First-principles data

an extra N atom in amorphous Ir45Ta55, mean over cells, at the most stable site | DFT-r2SCAN (remark: a learned potential made the glass) | distance from N to the nearest host atom: 2.10 Å | number of nearest neighbors of N: 6